Calculated properties

V_O containing one H in amorphous In_1Ga_1Mg_1O_x, mean over sites by HSE06 (relaxed in HSE06) (remark: a learned potential made the glass; not checked against measurements) => lowest activation energy for one-step transfer of H from metal to oxygen forming OH, charge +1 1.12 eV, Ea,min of a single metal-to-metal H hop, q = +1 1.71 eV
F on O's site in amorphous In-Zn oxide (In:Zn = 1:2), mean over sites by DD-PBE0 (remark: a learned potential made the glass; not checked against measurements; a lower hop is often missed; one hop doesn't show how mobile it is) => lowest barrier to a single site-to-site hop of F, q = +1 1.19 eV
F on O's site in amorphous In-Ga oxide (In:Ga = 1:5), mean over sites by HSE06 (relaxed in HSE06) (remark: a learned potential made the glass; not checked against measurements; a lower hop is often missed; one hop doesn't show how mobile it is) => lowest barrier to a single site-to-site hop of F, q = +1 1.40 eV
an O vacancy in amorphous Sn-Zn oxide (Sn:Zn = 2:1), mean over sites by HSE06 (relaxed in HSE06) (remark: a learned potential made the glass; not checked against measurements) => minimum single-hop barrier for vacancy migration, q = +2 0.70 eV
interstitial O in amorphous In-Ga-O with an In/Ga atomic ratio of 1/2, mean over sites by HSE06 hybrid DFT (remark: a learned potential made the glass; not checked against measurements; it may sooner change its charge at some sites; a lower hop is often missed) => lowest single-hop barrier (charge -2, the spare oxide ion moves on) 1.07 eV
an O vacancy in amorphous In-Ga-Zn oxide (In:Ga:Zn = 5:1:3), mean over 4 sites with 3 In + 1 Zn around the O site by HSE06 hybrid DFT (remark: a learned potential made the glass; not checked against measurements) => minimum single-hop barrier for vacancy migration, q = +2 0.63 eV
interstitial H in amorphous SnO2, mean over sites by DD-PBE0 (remark: a learned potential made the glass; not checked against measurements) => lowest single-hop barrier for proton transfer to another O, charge +1 0.61 eV
oxygen vacancy in amorphous indium–silicon–zinc oxide (In:Si:Zn atomic ratio 3:1:2), mean over sites by r2SCAN meta-GGA (remark: a learned potential made the glass; not checked against measurements) => minimum single-hop barrier for vacancy migration, q = +2 0.71 eV
V_O filled by two H in amorphous In-Ga-Zn-O, In:Ga:Zn = 3:1:2, mean over sites by HSE06 (relaxed in HSE06) (remark: a learned potential made the glass; not checked against measurements) => Ea,min of a single metal-to-metal H hop, q = 0 0.63 eV
oxygen vacancy in amorphous indium–magnesium oxide (In:Mg atomic ratio 5:1), mean over 7 sites with 4 In around the O site by HSE06 hybrid DFT (remark: a learned potential made the glass; not checked against measurements) => minimum single-hop barrier for vacancy migration, q = +2 0.59 eV
F interstitial in 2:1:2 (In:Ga:Zn) amorphous In-Ga-Zn oxide, mean over sites by HISS (remark: a learned potential made the glass; not checked against measurements; a lower hop is often missed; one hop doesn't show how mobile it is) => lowest barrier to a single site-to-site hop of F, q = -1 0.79 eV
H atom trapped in an O vacancy in amorphous In-Ga-Sn-Zn oxide (In:Ga:Sn:Zn = 2:1:1:2), mean over sites by HISS (remark: a learned potential made the glass; not checked against measurements) => Ea,min of a single metal-to-metal H hop, q = +1 1.62 eV
V_O containing one H in amorphous In_3Sn_1Zn_2O_x, mean over sites by HSE06 hybrid DFT (remark: a learned potential made the glass; not checked against measurements; only 6 of 12 sites gave a value; in r2SCAN it would probably ionise first at some sites) => Ea,min of a single metal-to-metal H hop, q = +1 1.28 eV
H interstitial in 4:1:1 (In:Ga:Sn) amorphous In-Ga-Sn oxide, mean over sites by HSE06 (relaxed in HSE06) (remark: a learned potential made the glass; not checked against measurements; in r2SCAN it would probably ionise first at most sites) => Ea,min of a single metal-to-metal H hop, q = -1 0.84 eV
interstitial N2 molecule in a-InGaZnO of composition In:Ga:Zn = 4:1:1, mean over sites beside voids by DD-PBE0 (remark: a learned potential made the glass; not checked against measurements; a lower hop is often missed; one hop doesn't show how mobile it is) => minimum Ea for one intersite jump of N2 (q = 0) 1.92 eV
interstitial H in amorphous In-W oxide (In:W = 14:1), mean over sites by HSE06 (relaxed in HSE06) (remark: a learned potential made the glass; not checked against measurements) => lowest single-hop barrier for proton transfer to another O, charge +1 0.59 eV
F interstitial in 1:2:1 (In:Ga:Zn) amorphous In-Ga-Zn oxide, mean over 3 sites with 1 In + 1 Ga + 1 Zn around the defect's anion by HSE06 hybrid DFT (remark: a learned potential made the glass; not checked against measurements; a lower hop is often missed; one hop doesn't show how mobile it is) => lowest barrier to a single site-to-site hop of F, q = -1 0.95 eV
oxygen vacancy in amorphous gallium–zinc oxide (Ga:Zn atomic ratio 1:2), mean over 8 sites with 1 Ga + 2 Zn around the O site by HSE06 hybrid DFT (remark: a learned potential made the glass; not checked against measurements) => minimum single-hop barrier for vacancy migration, q = +2 0.90 eV
oxygen vacancy in amorphous indium–tungsten oxide (In:W atomic ratio 5:1), mean over sites by HISS (remark: a learned potential made the glass; not checked against measurements) => minimum single-hop barrier for vacancy migration, q = +2 0.67 eV
F interstitial in 2:2:1 (In:Ga:Zn) amorphous In-Ga-Zn oxide, mean over sites by HSE06 hybrid DFT (remark: a learned potential made the glass; not checked against measurements; a lower hop is often missed; one hop doesn't show how mobile it is) => lowest barrier to a single site-to-site hop of F, q = -1 0.84 eV
interstitial H in amorphous In-Ta-O with an In/Ta atomic ratio of 5/1, mean over sites by HSE06 hybrid DFT (remark: a learned potential made the glass; not checked against measurements; in r2SCAN it would probably ionise first at most sites) => Ea,min of a single metal-to-metal H hop, q = -1 1.01 eV
chlorine interstitial in melt-quenched amorphous InGaZnO4 (3 K/ps), mean over sites by DD-PBE0 (remark: a learned potential made the glass; not checked against measurements; a lower hop is often missed; one hop doesn't show how mobile it is) => lowest barrier to a single site-to-site hop of Cl, q = -1 1.15 eV